Simulation summary

1. monoclinic aluminum gallium oxide Al3GaO4 in C2, No. 5, +2% biaxial strain parallel to (001), zero out-of-plane strain: MS2 (remark: doubtful) conduction-band effective mass 0.93 m₀
2. monoclinic C8H4Cl2N2 in C2/c, No. 15: rVV10 conduction-band effective mass 3.59 m₀
3. monoclinic C2H6Zn in P2_1/c, No. 14, fixed C2H6Cd cell: r2SCAN+D3(BJ) conduction-band effective mass 0.65 m₀
4. C10H4Cl5NO2S in P-1, -2% uniaxial strain along [001]: r2SCAN+D3(BJ) conduction-band effective mass 4.31 m₀
5. cubic potassium barium arsenide KBaAs in F-43m, No. 216, fixed KBaSb cell: r2SCAN conduction-band effective mass 0.23 m₀
6. Ag2B2SSe3 in C2, C2 order with 33% unlike pairs: r2SCAN conduction-band effective mass 0.32 m₀
7. trigonal Ga3Ge2O14Sr3Ta in P321, No. 150: r2SCAN conduction-band effective mass 0.45 m₀
8. cubic Ag3FO4S in P-43m, No. 215: TPSS conduction-band effective mass 0.44 m₀